formula; symmetry; theory; formation energy [eV per atom]
NiI₂Br₂; C2/m; r²SCAN+rVV10; -0.3
KSnSb; P6₃mc; HSEsol; -0.4
Li4Mg3Hg; R3m; DFT (r2SCAN); -0.2
MnZn₃; P4/mmm; DFT-PBE; 0.0
cubic caesium hexafluoroaluminate; -; DFT (r2SCAN); -3.4
HoPd₄Au₂Tl; I4/mmm; vdW-DF3-opt2; -0.5
Li5BO4; P21/m; r²SCAN+rVV10; -2.2
Y₄Os₃Ga₅; Amm2; DFT-PBE; -0.5
BaPbTi₂O₆; I4mm; DFT (r2SCAN); -3.0
Cs₂CaBi₃; P6₃/mmc; DFT-PBE; -0.5
Cr3VSe2S4; Imm2; DFT (r2SCAN); -1.0
MgCuBe; Cmcm; DFT (r2SCAN); -0.1